First-principles data

crystal & space group & system & functional & result \\
\hline
SnHg2SeTe2 & P-3m1, #164 & - & DFT-PBEsol & volume 27 Å³/atom \\
Na2CoAlO4 & C2/m, #12 & uniaxial [001] strain of -0.8% & DFT-PBEsol & volume 9 Å³/atom \\
HfBiCl & - & 2D form, +1% in-plane biaxial strain & DFT-PBE & mean distance to the nearest neighbour 2.795 Å; height between the outermost atoms 4.205 Å; shortest distance from Hf to its first shell of neighbours 2.620 Å; longest distance from Hf to its first shell of neighbours 2.620 Å \\
HfZrCN & R3m, #160 & under biaxial strain of -1.2% in the (10-10) plane & CHGNet 0.3.0 (machine-learned potential) & energy relative to the unstrained cell 3.644 meV/atom; mean in-plane stress, positive in tension -3.827 GPa \\